Simulation summary

reaction Ir(cod)Cp(g) + 69/2 O3(g) → Ir(s) + 13 CO2(g) + 69/2 O2(g) + 17/2 H2O(g), cod: 1,5-cyclooctadiene; ωB97M(2) with measured sublimation enthalpies (remark: the same calculation in ωB97M-V missed its lab check); ΔH_rxn(298 K) -138.35 eV
the reaction Co(CH2CHCH2)(CO)3(g) + 3 O3(g) → Co(s) + 6 CO2(g) + 5/2 H2(g); ωB97M(2) with measured sublimation enthalpies (remark: the same calculation in ωB97M-V missed its lab check); ΔH_rxn(298 K) -23.15 eV
reaction Ti(CH3)Cl3(g) + 33/8 SiH2I2(g) → TiSi2(s) + 1/4 SiI3CH3(g) + 15/8 SiI4(g) + 9/4 H2(g) + 3/4 CH4(g) + 3 HCl(g); ωB97M-V with measured sublimation enthalpies and rev-vdW-DF2's formation energy of the solid (remark: this method missed its lab check); ΔH_rxn(298 K) 0.21 eV
reaction 2 Ni(iPr-dad)2(g) + SiHCl3(g) + 13 H2(g) → Ni2Si(s) + 16 C2H4(g) + 3 HCl(g) + 8 NH3(g), iPr-dad: 1,4-diisopropyl-1,4-diazabutadiene; ωB97M-V with measured sublimation enthalpies and rev-vdW-DF2's formation energy of the solid (remark: this method missed its lab check); ΔH_rxn(298 K) 4.57 eV
the reaction Rh(CH2CHCH2)3(g) + 17/2 O3(g) → Rh(s) + 9 CO2(g) + 15/2 H2O(g); ωB97M-V with measured sublimation enthalpies (remark: this method missed its lab check); ΔH_rxn(298 K) -73.39 eV
reaction MoOF4(g) + 5/3 CH3CH(CH3)OH(g) → Mo(s) + 3/2 CH3C(CH3)O(g) + 1/2 CO2(g) + 1/6 H2O(g) + 4 HF(g); CCSD(T) with measured sublimation enthalpies; ΔH_rxn(298 K) 0.96 eV
reaction of gaseous W(CO)6 with 2 SiH4(g) to give solid WSi2, 6 CO(g) and 4 H2(g); CCSD(T) with measured sublimation enthalpies and rev-vdW-DF2's formation energy of the solid; ΔH_rxn(298 K) 1.19 eV
the reaction WCl5(g) + 5/6 B2H6(g) → W(s) + 5/3 BCl3(g) + 5/2 H2(g); CCSD(T) with measured sublimation enthalpies; ΔH_rxn(298 K) -2.51 eV
net deposition reaction 5Ti(CH3)Cl3(g) + 24SiH2Cl2(g) = Ti5Si3(s) + 21SiHCl3(g) + 11H2(g) + 5CH4(g); CCSD(T) with measured sublimation enthalpies and rev-vdW-DF2's formation energy of the solid; ΔH_rxn(298 K) -6.71 eV
reaction Ti(CH3)2Cp2(g) + 11 AlH3(N(CH3)3)(g) → Al3Ti(s) + AlCp(g) + 7 AlH2(CH3)(g) + 11 N(CH3)3(g) + 9/2 H2(g); CCSD(T) with measured sublimation enthalpies and rev-vdW-DF2's formation energy of the solid; ΔH_rxn(298 K) 6.12 eV
the reaction Al(C2H5)3(g) + 1/2 [NiCl2]2(g) → Ni(s) + Al(C2H5)Cl2(g) + C2H4(g) + C2H6(g); ωB97M-V with measured sublimation enthalpies (remark: this method missed its lab check); ΔH_rxn(298 K) -2.68 eV
reaction Mo((CH3)3CN)2(N(CH3)2)2(g) + 2 SiH3CH3(g) → MoSi2(s) + 2 (CH3)3CNH2(g) + 2 CH3NCH2(g) + C2H4(g) + 3 H2(g); ωB97M(2) with measured sublimation enthalpies and rev-vdW-DF2's formation energy of the solid (remark: the same calculation in ωB97M-V missed its lab check); ΔH_rxn(298 K) 0.27 eV
the reaction 3 Ni(CO)4(g) + Al(CH3)3(g) → Ni3Al(s) + 12 CO(g) + 3 CH3(g); ωB97M-V with measured sublimation enthalpies and rev-vdW-DF2's formation energy of the solid (remark: this method missed its lab check); ΔH_rxn(298 K) 5.80 eV
reaction Ru(acac)3(g) + 45/16 Al(CH3)3(g) → Ru(s) + 45/16 Al(acac)(CH3)2(g) + 3/8 CHCCHCO(g) + 9/4 CH4(g), acac: acetylacetonate; ωB97M(2) with measured sublimation enthalpies (remark: the same calculation in ωB97M-V missed its lab check); ΔH_rxn(298 K) -6.44 eV
reaction Cu(hfac)(vtms)(g) + [AlI3]2(g) + 2 H2(g) → CuAl(s) + Al(hfac)I2(g) + vtms(g) + 4 HI(g), hfac: hexafluoroacetylacetonate, vtms: vinyltrimethylsilane, SiC5H12; ωB97M(2) with measured sublimation enthalpies and rev-vdW-DF2's formation energy of the solid (remark: the same calculation in ωB97M-V missed its lab check); ΔH_rxn(298 K) 2.82 eV
reaction 2 Ni(iPr-amd)2(g) + 7/2 [AlCl3]2(g) + 13/2 H2(g) → Ni2Al3(s) + 4 Al(iPr-amd)Cl2(g) + 13 HCl(g), iPr-amd: N,N'-diisopropylacetamidinate; ωB97M(2) with measured sublimation enthalpies and rev-vdW-DF2's formation energy of the solid (remark: the same calculation in ωB97M-V missed its lab check); ΔH_rxn(298 K) 5.09 eV